DFT results

SiO2(101) (α-cristobalite, 4.9 single silanols/nm²), band of the Si-O stretch of O bonded to Si and Zr (one mode per cell) at the reacting site after the step Zr-O-H* + Hf(NMe2)4 → Zr-O-Hf(NMe2)3* + HNMe2 (earlier: ZrCl4 binds at O-H and loses Cl as HCl, then H2O replaces the grafted group's Cl with OH, releasing HCl (three times)), 1.6 nm² cell; rev-vdW-DF2 (remark: not checked against measurements; the product may have lower forms); IR intensity per cell from the dynamic dipole normal to the surface: 290 km/mol
β-Si3N4(0001) (NH2: 6.0 nm⁻², NH: 6.0 nm⁻²), band of the symmetric Si-O stretch of O bonded to C and Si (mixed with the motion of the slab's own bonds; the lower in wavenumber of 2 such; one mode per cell) at the reacting site after the step N-H* + Si(nPr)(OMe)3 → N-Si(nPr)(OMe)2* + MeOH, 1.5 nm² cell; PBEsol (remark: not checked against measurements; the product may have lower forms; less sure, as it couples to atoms that were held; rough, from few k-points); IR intensity per cell summed over both in-plane directions: 51 km/mol